transition-state theory on ωB97M-V//r²SCAN+rVV10 run on a-Si3N4 surface bearing 4.3 NH2 groups and 4.3 NH groups per nm², reaction Mo(CO)6 → Mo(CO)5* + CO at a full inhibitor layer of trichloro(propyl)silane (bound by Si(nPr)Cl3 + H* → SiC3H7Cl2* + HCl; 2.6 per nm²), less one molecule per cell,, surface cell area 1.16 nm², p = 10 Pa (remark: not checked against measurements; its edge-sharing tetrahedra may be unusually reactive; one patch of a glass that a learned potential made; the slab has a lower form; with estimated vibrations) finished: Arrhenius activation energy for reaction from the adsorbed state (250 °C) = 1.71 eV, log10 of the rate constant from the adsorbed state in s⁻¹ at 250 °C = -4.2, log10 kr (reverse reaction, kr in s⁻¹) at 250 °C = 6.2, log10 of the reactive sticking coefficient at 250 °C = -16.2
transition-state theory on r²SCAN+rVV10 run on pristine Ru(0001), reaction Ru(tmm)(CO)3 → C7H5O3Ru* + H* (by C-H scission; Ru(tmm)(CO)3 = tricarbonyl(trimethylenemethane)ruthenium) at a full inhibitor layer of trimethylamine (bound by NMe3 → C3H8N* + ½ H2; 3.2 per nm²), less one molecule per cell,, surface cell area 1.57 nm², p = 10 Pa (remark: not checked against measurements; from a constrained structure, not a true saddle; other bonds change too; the rate leaves out the wait in a deeper state, so may be far too fast; the top may be a constrained point on the way into the layer; with estimated vibrations) finished: Arrhenius activation energy for reaction from the adsorbed state (250 °C) = 0.32 eV, log10 of the first-order pre-exponential factor for reaction of the adsorbed species in s⁻¹ at 250 °C = 12.8, log10 of the rate constant from the adsorbed state in s⁻¹ at 250 °C = 9.8, log10 kr (reverse reaction, kr in s⁻¹) at 250 °C = -19.8, log10 of the reactive sticking coefficient at 250 °C = -1.0
transition-state theory on ωB97M-V//r²SCAN+rVV10 run on methylated a-SiO2 representing SiOCH, with surface densities of 2.8 nm⁻² for Si-CH3 and 1.4 nm⁻² for OH, reaction O-H* + Ru(EtCp)2 → O-Ru(EtCp)* + EtCpH (Ru(EtCp)2 = bis(ethylcyclopentadienyl)ruthenium) at a full inhibitor layer of (dimethylamino)dimethyl(3,3,3-trifluoropropyl)silane (bound by SiMe2(C2H4CF3)(NMe2) + H* → SiC5H10F3* + C2H7N; 0.7 per nm²), surface cell area 1.45 nm², p = 10 Pa (remark: not checked against measurements; an unconfirmed saddle; includes a rearrangement of the surface; one patch of a glass that a learned potential made; the slab may have a lower form; with estimated vibrations) finished: Arrhenius activation energy for reaction from the adsorbed state (250 °C) = 2.77 eV, log10 of the rate constant from the adsorbed state in s⁻¹ at 250 °C = -13.5, log10 kr (reverse reaction, kr in s⁻¹) at 250 °C = 5.9, log10 of the reactive sticking coefficient at 250 °C = -25.0
transition-state theory on optB88-vdW//r²SCAN+rVV10 run on clean TiN(100), reaction [C4H9S]* + W(CO)6 → [C4H9S]W(CO)5* + CO at a full inhibitor layer of butanethiol (bound by BuSH → C4H9S* + ½ H2; 5.6 per nm²), less one molecule per cell,, surface cell area 1.78 nm², p = 10 Pa (remark: not checked against measurements; a higher saddle may lie on the way; a structure isn't fully relaxed; an unconfirmed saddle; the reference layer relaxed to a lower form; with estimated vibrations) finished: Arrhenius activation energy for reaction from the adsorbed state (250 °C) = 2.99 eV, log10 of the rate constant from the adsorbed state in s⁻¹ at 250 °C = -18.1
transition-state theory on ωB97M-V//r²SCAN+rVV10 run on a-HfO2 (6.7 OH/nm²), reaction O-H* + APTES → O-Si(OEt)2(C3H8N)* + EtOH (APTES = (3-aminopropyl)triethoxysilane), surface cell area 1.19 nm², p = 10 Pa (remark: r2SCAN+rVV10 missed its lab check on sticking probabilities; one patch of a glass that a learned potential made; with estimated vibrations) finished: Arrhenius activation energy for reaction from the adsorbed state (250 °C) = 1.00 eV, log10 of the rate constant from the adsorbed state in s⁻¹ at 250 °C = 2.1, log10 kr (reverse reaction, kr in s⁻¹) at 250 °C = 0.7, log10 of the reactive sticking coefficient at 250 °C = -0.1
transition-state theory on rev-vdW-DF2//r²SCAN+rVV10 run on pristine W(110), reaction Hf(OtBu)4 → C16H35HfO4* + H* (by C-H scission; Hf(OtBu)4 = tetrakis(tert-butoxo)hafnium) at a full inhibitor layer of (dimethylamino)trimethylsilane (bound by SiMe3(NMe2) → SiC5H14N* + ½ H2; 2.0 per nm²), surface cell area 1.48 nm², p = 10 Pa (remark: not checked against measurements; with estimated vibrations) finished: Arrhenius activation energy for reaction from the adsorbed state (250 °C) = 1.61 eV, log10 of the rate constant from the adsorbed state in s⁻¹ at 250 °C = -5.7, log10 kr (reverse reaction, kr in s⁻¹) at 250 °C = 3.3, log10 of the reactive sticking coefficient at 250 °C = -21.5
transition-state theory on r²SCAN+rVV10 run on pristine Mo(110), reaction Mo(NtBu)2(NMe2)2 → Mo(NtBu)2(NMe2)* + NMe2* (Mo(NtBu)2(NMe2)2 = bis(tert-butylimido)bis(dimethylamido)molybdenum) at a full inhibitor layer of pyridine (bound by pyridine → C5H4N* + ½ H2; 4.6 per nm²), surface cell area 1.54 nm², p = 10 Pa (remark: not checked against measurements; from a constrained structure, not a true saddle; with estimated vibrations) finished: Arrhenius activation energy for reaction from the adsorbed state (250 °C) = 4.41 eV, log10 of the first-order pre-exponential factor for reaction of the adsorbed species in s⁻¹ at 250 °C = 8.5, log10 of the rate constant from the adsorbed state in s⁻¹ at 250 °C = -34.0, log10 of the reactive sticking coefficient at 250 °C = -47.2
transition-state theory on ωB97M-V//r²SCAN+rVV10 run on a-Al2O3 (7.2 OH/nm²), reaction OH* + OctSH → C8H17S* + H2O (OctSH = 1-octanethiol), surface cell area 2.22 nm², p = 10 Pa (remark: r2SCAN+rVV10 missed its lab check on sticking probabilities; a lower path may exist; one patch of a glass that a learned potential made; the slab has a lower form) finished: Arrhenius activation energy for reaction from the adsorbed state (250 °C) = 1.18 eV, log10 of the rate constant from the adsorbed state in s⁻¹ at 250 °C = 0.7, log10 kr (reverse reaction, kr in s⁻¹) at 250 °C = 10.5, log10 of the reactive sticking coefficient at 250 °C = -6.6
transition-state theory on rev-vdW-DF2//r²SCAN+rVV10 run on pristine Cu(111), reaction Hf(OtBu)4 → Hf(OtBu)3* + OtBu* (Hf(OtBu)4 = tetrakis(tert-butoxo)hafnium) at a full inhibitor layer of acetylacetone (enol) (bound by Hacac → C5H7O2* + ½ H2; 2.7 per nm²), less one molecule per cell,, surface cell area 1.48 nm², p = 10 Pa (remark: not checked against measurements; an unconfirmed saddle; the inhibitors move aside, over an unknown barrier; with estimated vibrations) finished: Arrhenius activation energy for reaction from the adsorbed state (250 °C) = 0.83 eV, log10 of the rate constant from the adsorbed state in s⁻¹ at 250 °C = 4.7, log10 of the reactive sticking coefficient at 250 °C = -8.6